{"compound": "amorphous In-Ga oxide (In:Ga = 1:1)", "system": "Ga atom (with a share of the trapped electrons; neighbours O at 1.86, 1.88 and 2.13 Å; nearest metal Ga at 2.58 Å; 1.56 Å from the defect) at an O vacancy holding one H (charge -1; as H on metal; the missing O was bonded to 1 In and 2 Ga; nearest metals Ga at 1.6 Å, Ga at 1.6 Å, In at 2.3 Å, In at 3.4 Å and Ga at 3.6 Å)", "method": "r²SCAN", "remark": "such values missed their lab check; a learned potential made the glass; metals trap two of the electrons, and in HSE06 such forms are almost never as stable as charge +1", "⁷¹Ga NMR quadrupolar coupling parameter C_Q [MHz]": 35.1, "asymmetry parameter η of the electric field gradient tensor": 0.46}
{"compound": "Os (osmium)", "space_group": "P63/mmc, hexagonal", "system": "in shear on (0001) along [1-100], other stresses relaxed", "method": "r²SCAN", "bond length d of the most stretched Os–Os pair at a shear strain of 0% [angstrom]": 2.675, "bond length d of the most stretched Os–Os pair at a shear strain of 1.4% [angstrom]": 2.694, "bond length d of the most stretched Os–Os pair at a shear strain of 3.5% [angstrom]": 2.725, "bond length d of the most stretched Os–Os pair at a shear strain of 7% [angstrom]": 2.785, "bond length d of the most stretched Os–Os pair at a shear strain of 10.5% [angstrom]": 2.866, "bond length d of the most stretched Os–Os pair at a shear strain of 12.2% [angstrom]": 2.920}
{"compound": "anatase TiO2", "space_group": "I41/amd", "system": "Cu on Ti's site, net spin 2 μB at charge -1 and 1 μB at charge -2", "method": "DD-r2SCAN + one-dimensional multiphonon theory with HSE06 coupling", "remark": "the carrier changes its orbital on the way; the host also self-traps holes; from an extrapolated curve; other routes probably dominate; such values missed their lab check badly, and real capture can be far faster", "hole trapping cross-section at 300 K, direct multiphonon mechanism, trap charge -2 before capture [cm²]": 3.3e-20}
{"compound": "4H-carborundum", "system": "vacancy–F complex (V(C)–F(C)), on the quasi-cubic site of C and the quasi-cubic site of C, net spin 0 μB at charge +3 and 1 μB at charge +2, in a metastable form at charge +3", "method": "r²SCAN", "remark": "such values missed their lab check", "lattice relaxation energy in charge state +3, starting from the relaxed structure of charge state +2 [eV]": 0.49, "S (q = +3, from the q = +2 geometry)": 11, "effective phonon frequency ħΩ for charge state +3 in the +3/+2 configuration coordinate diagram [meV]": 39, "lattice relaxation energy in charge state +2, starting from the relaxed structure of charge state +3 [eV]": 0.55, "S (q = +2, from the q = +3 geometry)": 11, "effective phonon frequency ħΩ for charge state +2 in the +3/+2 configuration coordinate diagram [meV]": 43}
{"compound": "amorphous In-Ga-Zn oxide (In:Ga:Zn = 5:1:3)", "system": "O atom (bonded to 2 In and 1 Zn; to 2 In and 2 Zn without the defect; 2.79 Å from the defect) at an O vacancy holding one H (charge -1; as H on metal; the missing O was bonded to 2 In and 2 Zn; nearest metals In at 1.7 Å, In at 2.0 Å, Zn at 2.3 Å, Zn at 2.9 Å and Ga at 3.6 Å)", "method": "HSE06 on r2SCAN geometries", "remark": "such values missed their lab check; a learned potential made the glass; it may ionize in a larger cell; metals trap two of the electrons, and in HSE06 such forms are almost never as stable as charge +1", "¹⁷O quadrupolar coupling constant C_Q [MHz]": 4.91}
{"compound": "polar orthorhombic (Pca21) ZrO2 with Gd on 12.5% of the cation sites and compensating vacancies on 3.12% of the O sites", "system": "clamped to the polar phase's (111) plane at +2% biaxial strain, in its own lowest orientation, one quasi-random Zr28Gd4O62 cell", "method": "r2SCAN+rVV10", "remark": "the best-oriented polar phase is strongly distorted", "effective coordination number of gadolinium": 7.0, "mean bond length around Gd [angstrom]": 2.348, "effective coordination number of zirconium": 6.3, "mean bond length around Zr [angstrom]": 2.142, "effective coordination number of oxygen": 3.2, "mean bond length around O [angstrom]": 2.158}
{"compound": "hydroxylated β-Ga2O3(010), with 5.8 terminal OH and 5.8 bridging OH per nm²", "system": "reaction O-H* + Sn(NMe2)4 → O-Sn(NMe2)3* + HNMe2 (first ligand exchange), 1.37 nm² cell", "method": "r2SCAN+rVV10", "remark": "this method missed its lab check on barriers; a lower path may exist; the path ends above the lowest product, and the step's own rise may be far lower", "overall energy barrier including desorption (largest rise from any state to a subsequent one) [eV]": 0.69}
{"compound": "RuAl (ruthenium monoaluminide)", "space_group": "Pm-3m, cubic", "system": "Ta randomly substituted for Al, 2.8 per 100 lattice sites, or 6% of the Al sites, atoms at rest, averaged over directions", "method": "r2SCAN + Kubo-Greenwood on PBEsol geometries", "residual (zero-temperature) resistivity [μΩ cm]": 11.2, "residual electrical resistivity normalized by defect concentration [μΩ cm per % of sites]": 4.0}